crystal & system & method & remark & result \\
\hline
amorphous HfO$_{2}$ with 6.7 OH/nm² after adsorption of 0.8 HF/nm² & surface unit cell of 1.20 nm² & r2SCAN+rVV10 & a rebuilt layer, which a real surface needn't reach; one patch of a glass that a learned potential made & mean atoms-in-molecules (AIM) charge by Bader partitioning for added H with O coordination number 1 0.67 e; mean length of the H-O bonds formed by added H with O coordination number 1 1.048 Å \\
hydroxylated (0001) surface of α-Al$_{2}$O$_{3}$ (15.3 bridging OH per nm²) after OH-to-Br exchange of 5.1 per nm² & surface unit cell of 1.37 nm² & r2SCAN+rVV10 & a rebuilt layer, which a real surface needn't reach & mean atoms-in-molecules (AIM) charge by Bader partitioning for added Br with Al coordination number 1 -0.79 e; mean length of the Br-Al bonds formed by added Br with Al coordination number 1 2.318 Å \\